{"formula": "the reaction Cu(Cp)* → Cu(cyclo[CCHCHCHCH])* + H* on Cu(111)", "xc": "harmonic transition-state theory on RPBE//rev-vdW-DF2", "log10 of the forward rate constant in s⁻¹ (200 °C)": -8.0, "log10 of the forward rate constant in s⁻¹ (300 °C)": -4.3, "log10 of the forward rate constant in s⁻¹ (400 °C)": -1.8}
{"formula": "antipolar orthorhombic ZrO₂ (space group Pbca) with substitutional magnesium at 3.12% of cation sites, charge-compensating vacancies at 1.56% of O sites and uncompensated vacancies at another 1.56% of O sites", "case": "zero pressure, one Zr₃₁MgO₆₂ SQS", "xc": "r²SCAN+rVV10", "volume per cation site [Å³]": 33.55}
{"formula": "a 3-atom Re cluster on bare cubic TaN(100), distorted", "case": "lowest form found, unreacted with the surface", "xc": "RPBE", "remark": "the same calculation in r2SCAN+rVV10 missed its lab check; rests on an intact structure that is metastable against reacting with the surface; a soft, vacancy-free slab, unlike the real crystal", "binding energy per atom against isolated adatoms (positive if bound) [eV]": 1.01, "energy to detach one atom as an isolated adatom [eV]": 1.66, "energy per atom relative to the bulk metal [eV]": 2.52, "binding energy per atom against free atoms (positive if bound) [eV]": 4.52}
{"formula": "third intermediate in the aqueous cleavage of the Si-O bond of Si(OSiH3)3-OSiH3 (a cluster model of SiO2) by two HF", "case": "3 further explicit waters, etchant at 1 mol/L, its parts already together, associative path; at this point: adduct", "xc": "B3LYP-D4/C-PCM", "Si-O distance (bond to the leaving group) [Å]": 2.015, "Si-F distance (new bond) [Å]": 1.691, "angle between the new bond and the bond to the leaving group [degrees]": 178}
{"formula": "amorphous In-Ga-Zn oxide (In:Ga:Zn = 1:3:2)", "case": "O atom (bonded to 1 In and 2 Ga at 1.81 to 2.17 Å), defect-free, quenched sample 6", "xc": "LAK on r²SCAN geometries", "remark": "such values missed their lab check; a learned potential made the glass", "quadrupole coupling C_Q of ¹⁷O [MHz]": 4.46}
{"formula": "reaction AlCpCl* → AlCl* + (Cp)* on Al/Cu-terminated η2-CuAl(001) (axes b < c < a)", "xc": "harmonic transition-state theory on RPBE//rev-vdW-DF2", "log10 of the forward rate constant in s⁻¹ (200 °C)": 5.7, "log10 of the forward rate constant in s⁻¹ (300 °C)": 6.7, "log10 of the forward rate constant in s⁻¹ (400 °C)": 7.5, "log10 of the backward rate constant in s⁻¹ (300 °C, per site at unit coverages)": 7.8}
{"formula": "SiO₂/4H-SiC (polar faces)", "case": "C dangling bond (backed by three Si) with P in place of the C (charge 0; 0.3 Å into the 4H-SiC from the interface at the C face (000-1) of 4H-SiC; nearest its centre are P at 0.0 Å, Si at 2.2 Å and Si at 2.2 Å) in a stack", "xc": "PBEsol on HSE06 geometries", "remark": "atoms' shifts narrowly missed their lab check; one small model of the interface", "initial-state Si 2p binding-energy shift caused by the defect (mean over 3 atoms 2.2 Å from the defect's centre) [eV]": 0.01, "initial-state O 1s binding-energy shift caused by the defect (one atom 3.1 Å from the defect's centre, the lower in value of 2 sorts there) [eV]": -0.13, "initial-state O 1s binding-energy shift caused by the defect (mean over 2 atoms 3.1 Å from the defect's centre, the higher in value of 2 sorts there) [eV]": -0.07, "initial-state C 1s binding-energy shift caused by the defect (mean over 3 atoms 3.1 Å from the defect's centre) [eV]": -0.02, "initial-state C 1s binding-energy shift caused by the defect (mean over 3 atoms 3.2 Å from the defect's centre) [eV]": -0.03, "initial-state O 1s binding-energy shift caused by the defect (one atom 3.2 Å from the defect's centre) [eV]": -0.05}
{"formula": "subsurface interstitial O under the Mo/Si-terminated tetragonal MoSi2(110) surface", "case": "1.9 O atoms/nm², most stable site up to 2.15 Å deep", "xc": "rev-vdW-DF2", "remark": "a host atom moved far off its site", "largest displacement of a host atom [Å]": 1.40, "strain energy of the host lattice [eV]": 1.62}
{"formula": "otherwise H-terminated Ge(001)-(2×1)", "case": "reaction SiH2CH3* + H* → SiH2* + CH4(g) (elimination from an adsorbed fragment; the group's CH3 leaves with the other site's H) at neighbouring atoms of two dimers in one row (Ge-SiH2CH3 and Ge-H), slab model with a 2.56 nm² lateral cell", "xc": "HSE06-D3(BJ)//r²SCAN+rVV10 with a ωB97M-V cluster correction", "remark": "not checked against measurements; a lower path may exist; a spin crossing wasn't calculated; a state with two lone dangling bonds may have a lower, spin-polarized form; other bonds change too; the path's product lies well above the lowest", "reverse barrier (from the adsorbed products) [eV]": 1.28}
{"formula": "free-standing (100) slab of polar orthorhombic (Pca21) Hf₀.₅Zr₀.₅O₂ with 6 cation layers", "case": "polar axis c, Hf and Zr in alternate planes, 1×2 cell, bare, doped with 1 N for O and 1 F for O per 51 Å² cell, dopants in the second cation layer at the face with the lower vacuum level before doping", "xc": "r²SCAN+rVV10", "remark": "not checked against measurements; the doped film is only metastable", "shortest distance from F to N [Å]": 2.88, "mean change in the bond vectors far from the dopants [Å]": 0.02}
{"formula": "CH₃CH₂I adsorbed on the Rh(111) surface with 1.9 preadsorbed Cp ligands per nm²", "case": "slab area 1.57 × 10⁻¹⁴ cm² per cell", "xc": "optB88-vdW//rev-vdW-DF2", "remark": "the same calculation in rev-vdW-DF2 missed its lab check on clean surfaces", "adsorption energy (negative if bound) [eV]": -1.15}
{"formula": "reaction Ru(CH2CHCHCH2)(PhEt)* → Ru(CH2CHCCH2)(PhEt)* + H* on Ru(10-15) precovered with 11.8 H per nm²", "case": "1.69 nm² cell, PhEt: ethylbenzene", "xc": "rev-vdW-DF2", "remark": "this method missed its lab check on clean surfaces' barriers; it binds differently on the clean surface", "energy of the transition state less that on the clean surface, both relative to the gas [eV]": 1.60}
{"formula": "Si(111) surface with H termination", "case": "reaction GeH3(g) + H* → GeH4(g) (abstraction by a radical) at a surface Si atom, slab model with a 1.15 nm² lateral cell", "xc": "HSE06-D3(BJ)//r²SCAN+rVV10", "remark": "not checked against measurements", "adsorption energy before reaction (negative if bound) [eV]": -0.32, "reaction energy (from the separated reactants to the separated products) [eV]": -0.29, "reaction energy (from the separated reactants to the adsorbed products, before desorption) [eV]": -0.54, "desorption energy of the gaseous product [eV]": 0.25}
{"formula": "gas-phase oxidative addition of CH₄ to Pt(PF₃)₃ to form PtH(CH₃)(PF₃)₃", "xc": "transition-state theory with Eckart tunneling on PBE0-D3(BJ)//ωB97X-D3(BJ)", "remark": "the same calculation in ωB97M-V missed its lab check on rates; may be far slower at low pressure", "log10 of the rate constant in cm³ molecule⁻¹ s⁻¹ (100 °C, high-pressure limit)": -30.6, "log10 of the rate constant in cm³ molecule⁻¹ s⁻¹ (200 °C, high-pressure limit)": -26.8, "log10 of the rate constant in cm³ molecule⁻¹ s⁻¹ (300 °C, high-pressure limit)": -24.4, "log10 of the rate constant in cm³ molecule⁻¹ s⁻¹ (400 °C, high-pressure limit)": -22.6}
{"formula": "wurtzite Al0.67Sc0.33N with Ca on 4.17% of the cation sites and Hf on 4.17% of the cation sites", "case": "stress-free, one quasi-random Al28Sc16Hf2Ca2N48 cell", "xc": "r²SCAN+rVV10", "remark": "this method missed its lab check", "electromechanical coupling kt² [%]": 22.7}
{"formula": "polar orthorhombic Hf₀.₅Zr₀.₅O₂(111) thin film (space group Pca2_1) with iridium (111) top and bottom electrodes shorted together", "case": "6 cation planes thick, ordered alloy, fcc Ir strained to fit the film, abrupt single-domain model, polarization counted from cubic fluorite, with 1/2 O removed for each outermost cation at its top interface, polarized toward the top interface", "xc": "PBEsol on r²SCAN+rVV10 geometries", "remark": "the same calculation in HSE06 missed its lab check", "electron barrier (interface that the polarization points away from) [eV]": 1.78, "electron barrier (interface that the polarization points toward) [eV]": 1.69, "hole barrier (interface that the polarization points away from) [eV]": 2.23, "hole barrier (interface that the polarization points toward) [eV]": 2.32}